Simulation summary

DFT-r2SCAN predicts that CeH6NaOs [F-43m, #216] (under an applied pressure of 8 GPa) has a volume of 10 Å³/atom.

DFT-r2SCAN gives Hf2LaNbO8 [I-4, #82] a formation energy of -3.5 eV/atom.